Calculated properties

initially bare α-quartz SiO2(0001), closed by siloxane bridges, after replacing 4.9 O per nm² by 2 Cl each, reaction O(surface) + Cl2(g) → 2 Cl(surface) + 1/2 O2(g), 1.44 nm² cell
functional: RPBE//r²SCAN+rVV10
remark: not checked against measurements; a rebuilt layer, which a real surface needn't reach
average reaction energy from zero to this coverage: 0.43 eV